Simulation summary

S₃Se₃Sn₂Ta, freestanding sheet
functional: PBE
remark: doubtful
E_vac − EF: 5.4 eV

trigonal AlGaIn₆N₈ (P3m1, No. 156), neutral V_N (site 3 of 4), simulation box of 32 atoms
functional: PBEsol
remark: doubtful
net magnetic moment of the simulation cell (spin only): 0.448 Bohr magnetons
largest on-site spin moment: 0.021 Bohr magnetons

rutile vanadium dioxide (0 0 1) (P4₂/mnm, No. 136), d_slab = 4.3 Å
functional: r2SCAN
largest on-site spin moment: 0.919 Bohr magnetons

GaSe (P-6m2), sheet, 2 layers
functional: PBE+D3(BJ)
cleavage energy: 0.3 J m-2

orthorhombic LaOS (1 1 0) (Cmce, No. 64), d_slab = 10.7 Å
functional: BLYP+D3(BJ)
IP: 3.2 eV

monoclinic SSi₂Te₃ (C2, No. 5)
functional: SevenNet-l3i5 (machine-learned potential)
bulk modulus B: 15 GPa

tetragonal AsInPd₅ (P4/mmm, No. 123), neutral V_In, simulation box of 28 atoms
functional: WC
density of electronic states g(E) within roughly 0.4 eV on either side of the Fermi level: 0.344 states/eV per atom

MoAl12 (Im-3), (001) surface, 7.6 Å film
functional: PBE
mean nearest-neighbour distance: 2.690 Å
distance between the top and bottom atomic planes of the slab: 6.328 Å
minimum nearest-neighbour distance: 2.654 Å

rhombohedral HgK₃Sb₃Zn₂ (R32, No. 155)
functional: revPBE+D3(BJ)
formation enthalpy: -0.3 eV per atom

GeSi5N8 (Pm), C substituting for N (site 7 of 8), 6.25% C
functional: LDA
calculated width of the largest electronic gap close to EF: 3.033 eV
calculated gap between the highest occupied and lowest unoccupied levels: 0.293 eV

orthorhombic BaBrSb (0 1 0) (Fdd2, No. 43), d_slab = 10.2 Å
functional: PW91
surface energy γ: 0.3 J m-2

orthorhombic AsGa₂InP₂ (Imm2, No. 44)
functional: PBEsol
volume: 23 Å³ per atom

GaAl2As3 (Imm2), (010) surface, 18.1 Å film
functional: HSE06@PBE
calculated bandgap: 1.6 eV

Fe (I4/mmm), neutral Fe vacancy, 32-atom cell, from the pure elements
functional: PBE
defect formation energy: 2.1 eV
measured: Fe (α, Im-3m): vacancy formation energy = 1.6 eV (ferromagnetic)

monoclinic Ge₂Sn (C2/m, No. 12)
functional: PBEsol
volume: 27 Å³ per atom

CdZnO2 (R3m), neutral O vacancy (next to 3 Cd and 1 Zn), 28-atom cell
functional: PBEsol
mean radial displacement of the defect's first coordination shell (positive outward): -0.196 Å
maximum change in position of a host atom: 0.333 Å